CuNi<sub>2</sub>Ti<sub>3</sub> (P-3m1, no. 164) by MACE-MPA-0 (machine-learned potential) -> cell volume per atom 14.0 Å³/atom
SiF<sub>4</sub> (tetrafluorosilane) (C2/c, no. 15) by r2SCAN+D3(BJ) (remark: doubtful) -> a 8.800 Å, b-axis lattice constant 4.236 Å, cell parameter along the c axis 8.171 Å